## ferroelectric o-phase (Pca21) ZrO$_2$ (111) layer between two grounded Ru (0001) contacts, 6 cation planes thick, hcp Ru strained to fit the film, abrupt single-domain model, polarization counted from cubic fluorite, with 1 O added for each outermost cation at its top interface, polarized away from the top interface
r2SCAN+rVV10 results
remark: not checked against measurements
shift of the top interface's electron barrier from the stoichiometric interface's: 0.86 eV